Computed values

V₂CP MAX phase
functional: DFT (r2SCAN)
rms displacement along one axis at 298 K (V): 0.054 Å
rms displacement along one axis at 298 K (C): 0.059 Å
rms displacement along one axis at 298 K (P): 0.056 Å

TlMo₃Te₃ (P6₃/m), holes
functional: HSE06 with spin–orbit coupling
highest power factor over relaxation time (300 K): 4.5 ×10¹⁰ W/(m K² s)
highest power factor over relaxation time (600 K): 0.43 ×10¹⁰ W/(m K² s)
highest power factor over relaxation time (900 K): 0.0053 ×10¹⁰ W/(m K² s)

CuAlCl4 (Pna21)
functional: DFT (r2SCAN)
powder d: 0.84 pm/V
largest d with pump and harmonic polarised alike: 1.60 pm/V
Miller ratio: 0.103 pm/V

Mn2FeWO6 (P1)
functional: r²SCAN+U and HSE06
remark: signs depend on the cell's orientation
piezoelectric strain coefficient (d21): 3.4 pC/N
piezoelectric strain coefficient (d22): -3.5 pC/N
piezoelectric strain coefficient (d23): 1.2 pC/N
piezoelectric strain coefficient (d24): -10.4 pC/N
piezoelectric strain coefficient (d25): -5.4 pC/N
piezoelectric strain coefficient (d26): 3.7 pC/N

AgPtTeO₆ (C2/c), evaluated at temperature T = 600 K
functional: DFT (r2SCAN)
frequency below which heat is carried in 100 nm grains (50%): 69 cm-1
frequency below which heat is carried in 100 nm grains (90%): 170 cm-1

Th₂PON (P3m1), evaluated at temperature T = 300 K
functional: DFT (r2SCAN)
lattice thermal conductivity: 14 W/(m K)
isotopically pure lattice thermal conductivity: 14 W/(m K)
lattice thermal conductivity in 100 nm grains: 7.3 W/(m K)
lattice thermal diffusivity: 7.7 mm²/s
isochoric heat capacity: 1.85 MJ/(m³ K)
heat capacity weighted anharmonic linewidth percent of frequency: 1.1

rhodochrosite (MnCO₃)
functional: r²SCAN+U
vibrational free energy (50 K): 102 meV/atom
vibrational free energy (100 K): 101 meV/atom
vibrational free energy (200 K): 93 meV/atom
vibrational free energy (298 K): 79 meV/atom
vibrational free energy (600 K): 5 meV/atom
vibrational free energy (1000 K): -142 meV/atom

Ca₃P₃N₇ (P2/c), free carriers (electrons)
functional: HSE06 with spin–orbit coupling
Seebeck coefficient at 300 K (doping 1e+18 per cm³): -551 μV/K
Seebeck coefficient at 300 K (doping 1e+19 per cm³): -356 μV/K
Seebeck coefficient at 300 K (doping 1e+20 per cm³): -186 μV/K
Seebeck coefficient at 300 K (doping 1e+21 per cm³): -91 μV/K